Simulation summary

## Al2O7Sb2Sr (#155), Li atom occupying a Sr lattice site, under the most favorable growth conditions for the defect
r2SCAN with HSE06 band edges results
remark: further charges may be stable
formation energy with Fermi level at valence band top (charge 0): 3.49 eV
formation energy with Fermi level at valence band top (charge -1): 4.72 eV

## 3R-AgO2Sc, Mn atom occupying a Sc lattice site
r2SCAN with HSE06 band edges results
transition level above valence band (+1/0): 1.75 eV
transition level below conduction band (+1/0): 1.77 eV
transition level above valence band (0/-1): 2.41 eV
transition level below conduction band (0/-1): 1.10 eV

## ordered Hf0.75Ti0.25O2 (#121), vacancy on the O sublattice, Wyckoff site 8i, x = 0.21, y = 0.21, z = 0.16
r2SCAN with HSE06 band edges results
zero phonon line (hole capture at charge 0): 4.09 eV
relaxation energy (hole capture at charge 0): 1.04 eV
mean phonon energy (hole capture at charge 0): 47 meV
lower bound on the Huang Rhys factor (hole capture at charge 0): 22.2
classical barrier to nonradiative capture (hole capture at charge 0): 2.22 eV
emission peak if radiative (hole capture at charge 0): 3.05 eV

## Ni4P4Ta5 (#87)
DFT-r2SCAN results
formation energy: -0.84 eV/atom

## Ru0.133Pb0.867Te (#225), configurationally random alloy
r2SCAN+rVV10 results
volume: 32.1 Å³/atom

## Mg2Si0.486Sn0.514 (#225), configurationally random alloy
DFT-HSE06 results
calculated band gap: 0.48 eV

## PtTeSe4 (C2/m)
r2SCAN+rVV10 results
volume: 24.8 Å³/atom

## ordered Mg0.4Zn0.6Se0.2S0.8 (#119), N atom occupying a Se lattice site, under the most favorable growth conditions for the defect
r2SCAN with HSE06 band edges results
remark: further charges may be stable
formation energy with Fermi level at valence band top (charge +1): 3.13 eV
formation energy with Fermi level at valence band top (charge 0): 2.17 eV
formation energy with Fermi level at valence band top (charge -1): 3.22 eV

## ZnWO4 (P2/c), (011) surface, ending in O over Zn
DFT-r2SCAN results
surface energy: 0.85 J/m2

## Y8SiSe4S3 (R-3m), (10-11) surface, ending in half a plane of Y over 2 Y and SiSe2S
DFT-r2SCAN results
work function: 3.17 eV

## (010)-oriented Cl4Na2Ti surface (#55), Cl-terminated, with Na beneath
r2SCAN+U results
tensile surface stress averaged over directions: -0.1 N/m

## GeP2 (Pbam)
r2SCAN+rVV10 results
exfoliation energy: 20.5 meV/Å²
exfoliation energy: 60 meV/atom
layer ionisation energy: 5.79 eV
layer electron affinity: 4.21 eV

## HfNb3O6 (R-3), Nb vacancy
r2SCAN with HSE06 band edges results
remark: further charges may be stable
zero phonon line (electron capture at charge 0): 1.09 eV
relaxation energy (electron capture at charge 0): 0.48 eV
mean phonon energy (electron capture at charge 0): 62 meV
lower bound on the Huang Rhys factor (electron capture at charge 0): 7.8
classical barrier to nonradiative capture (electron capture at charge 0): 0.19 eV
emission peak if radiative (electron capture at charge 0): 0.61 eV

## BCl2KO3Zn2 (#155), N atom occupying an O lattice site, under the most favorable growth conditions for the defect
r2SCAN with HSE06 band edges results
formation energy with Fermi level in mid gap: 2.23 eV

## Ruddlesden-Popper Ca3O7Ti2, vacancy on the O sublattice, 4a site at (0, 0.32, 0.55)
r2SCAN with HSE06 band edges results
remark: further charges may be stable
transition level above valence band (+2/+1): 4.05 eV
transition level below conduction band (+2/+1): 0.01 eV
transition level above valence band (+1/0): 4.06 eV
transition level below conduction band (+1/0): 0.00 eV

## chi-Co3W, dilute Ru impurity
DFT-r2SCAN results
remark: it replaces Co; with a chemical potential of 0.0 eV for the replaced atom
heat of solution from its element: 0.10 eV

## ordered Hf0.5Zr0.5O2 (#7), W atom occupying a Hf lattice site paired with an Al atom occupying a Hf lattice site, compositionally ordered alloy
DFT-HSE06 results
remark: the host may rearrange around Al_Hf(+1)
binding energy (positive if they attract) (Fermi level at the host's own trapped hole's level): 0.31 eV

## (023)-oriented AuLaOSe surface (#67), Se-terminated, with La beneath, from the bulk band edges
DFT-r2SCAN results
ionization potential: 4.52 eV

## beryllium (Be) (#194), (10-10) surface, Be-terminated, with Be beneath
DFT-r2SCAN results
surface energy: 1.97 J/m2
experiment: Be (hcp, P63/mmc): mean surface energy 1 J/m²

## antifluorite beryllium carbide, Ga atom occupying a Be lattice site, under the most favorable growth conditions for the defect
r2SCAN with HSE06 band edges results
formation energy with Fermi level at valence band top (charge +1): 2.09 eV
formation energy with Fermi level at valence band top (charge 0): 3.98 eV

## Li5TlO4 (P42/nmc), interstitial Li, in the growth that favours it most
r2SCAN with HSE06 band edges results
remark: further charges may be stable
formation energy with Fermi level in mid gap: -0.06 eV

## hexagonal lanthana, H interstitial paired with a vacancy on the O sublattice
DFT-r2SCAN results
remark: the atom fills the vacancy
transition level above valence band (+3/+1): 1.52 eV
transition level above valence band (+1/-2): 4.02 eV

## (010)-oriented AgInSSe surface (#9), InSeS-terminated, with Ag beneath, from the bulk band edges
DFT-HSE06 results
ionization potential: 6.16 eV

## C54 titanium digermanide (#70), dilute As impurity
DFT-r2SCAN results
remark: it replaces Ge; with a chemical potential of 0.0 eV for the replaced atom
heat of solution from its element: -0.30 eV